First-principles data

crystal & space group & functional & result \\
\hline
monoclinic MgSb$_{2}$F$_{8}$ & No. 12 & r²SCAN+rVV10 & effective mass of holes at 3° to the c-axis 0.79 m0; hole effective mass along the b axis 5.0 m0; m$_{h}$* (3° from a*) 16 m0 \\
Na2MnH9 & P-62m & r2SCAN meta-GGA & hole effective mass in the ab plane 8.7 m0; hole eff. mass (c direction) 3.3 m0 \\
monoclinic Li$_{2}$USn$_{3}$Se$_{6}$ & No. 12 & r²SCAN+rVV10 & effective mass of holes at 4° to the c-axis 0.32 m0; m$_{h}$* (4° from a*) 0.48 m0; hole effective mass along the b axis 0.73 m0 \\
Cs2TeI2Cl4 & I4/mmm & r²SCAN+rVV10 & hole effective mass in the ab plane 1.8 m0; hole eff. mass (c direction) 2.2 m0 \\
K3TeF7 & Cm & r2SCAN meta-GGA & hole effective mass along the b axis 5.4 m0; hole effective mass at 2° from the a axis 7.3 m0; valence-band hole effective mass at an angle of 2° to the reciprocal axis c* 20 m0 \\
Mg4PuN5 & I4/m & r2SCAN meta-GGA & hole effective mass in the ab plane 1.9 m0; hole eff. mass (c direction) 4.3 m0 \\
triclinic C$_{21}$H$_{14}$N$_{4}$ & No. 2 & r²SCAN+rVV10 & hole effective mass at 8° from the a axis 3.9 m0; hole effective mass m$_{h}$* at 15° from the b* axis 10 m0 \\
monoclinic Li$_{3}$Al$_{2}$VO$_{6}$ & No. 12 & r²SCAN+U & hole effective mass at 2° from the a axis 2.4 m0; valence-band hole effective mass at an angle of 2° to the reciprocal axis c* 20 m0; hole effective mass along the b axis 22 m0 \\
tetragonal Pb$_{3}$Ti$_{2}$O$_{7}$ & No. 139 & r2SCAN meta-GGA & hole effective mass in the ab plane 0.40 m0; hole eff. mass (c direction) 2.8 m0 \\
trigonal CsBaCrH$_{6}$ & No. 156 & r2SCAN meta-GGA & hole eff. mass (c direction) 32 m0 \\
monoclinic NaZnGaBr$_{4}$ & No. 11 & r²SCAN+rVV10 & effective mass of holes at 7° to the c-axis 0.65 m0; m$_{h}$* (7° from a*) 1.3 m0; hole effective mass along the b axis 2.0 m0 \\
tetragonal ScGaMoO$_{6}$ & No. 102 & r2SCAN meta-GGA & hole effective mass in the ab plane 1.9 m0; hole eff. mass (c direction) 2.5 m0 \\
Ca2LaSbO6 & P21/c & r2SCAN meta-GGA & valence-band hole effective mass at an angle of 3° to the reciprocal axis c* 1.3 m0; hole effective mass at 3° from the a axis 4.5 m0; hole effective mass along the b axis 4.8 m0 \\
monoclinic Ca$_{6}$AlCr$_{3}$Si$_{6}$O$_{24}$ & No. 15 & r²SCAN+U & hole eff. mass (c direction) 8.6 m0; m$_{h}$* (⊥ bc plane) 9.2 m0; hole effective mass along the b axis 14 m0 \\
monoclinic CaBeSiO$_{4}$ & No. 8 & r2SCAN meta-GGA & hole effective mass along the b axis 1.0 m0; valence-band hole effective mass at an angle of 4° to the reciprocal axis c* 2.5 m0; hole effective mass at 4° from the a axis 5.4 m0 \\
hexagonal RbNiH$_{3}$ & No. 194 & r2SCAN meta-GGA & hole effective mass in the ab plane 8.9 m0; hole eff. mass (c direction) 0.60 m0 \\